Computed values

Task: estimate the HSE06 on r²SCAN geometries result for an O atom (bonded to 1 Ga and 2 Zn; 2.69 Å from the defect) at an O vacancy holding one H (charge +1; as H on metal; the missing O was bonded to 1 In, 1 Ga and 1 Zn; nearest metals Ga at 1.7 Å, Zn at 2.1 Å, In at 2.3 Å, Zn at 2.8 Å and Zn at 3.0 Å) in am-InGaZnO₄ (remark: such values missed their lab check; a learned potential made the glass).
Answer: ¹⁷O C_Q 2.53 MHz